Calculated properties

With DFT (PBEsol), we obtain for the rhombohedral Zn4HgS2Te3 (11-20) surface in R3m (4.1 Å film) a surface formation energy of 0.17 J m⁻².

Calculations on the tetragonal NbHf3CN2 (100) surface in I4mm (11.2 Å film) with MACE-MPA-0 (machine-learned potential) yield a surface formation energy of 1.70 J m⁻².

Calculations on the tetragonal Al2SbBi (110) surface in I-42d (8.8 Å film) with DFT (PBEsol) yield a surface formation energy of 0.54 J m⁻².

Calculations on the trigonal Hf2CN4 (10-11) surface in P-3m1 (8.5 Å film) with DFT (r2SCAN) yield a surface formation energy of 1.01 J m⁻².

With MACE-MPA-0 (machine-learned potential), we obtain for the tetragonal CoFeCaC2 (100) surface in I-4m2 (5.1 Å film) a surface formation energy of 1.88 J m⁻².

With DFT (PBEsol), we obtain for the orthorhombic AlRu3Sc2 (010) surface in Cmmm (19.7 Å film) a surface formation energy of 2.08 J m⁻².

Calculations on the (010) surface of La8AgGa2 in C2/m (7.7 Å film) with DFT (r2SCAN) yield a surface formation energy of 0.80 J m⁻².

Calculations on the rhombohedral SnSc2N (11-20) surface in R-3m (6.5 Å film) with r2SCAN+D3(BJ) yield a surface formation energy of 1.78 J m⁻².